Fe2Rh3Zn (space group P-3m1), (0001) face / r²SCAN / vacuum work function 4.48 eV
Ti2B (space group Fm-3m), (111) face / r²SCAN / vacuum work function 2.67 eV
RhPdAl2 (space group Pmma), (001) face / r²SCAN / vacuum work function 4.94 eV
TiTc2Si (space group Fm-3m), (110) face / r²SCAN / vacuum work function 4.53 eV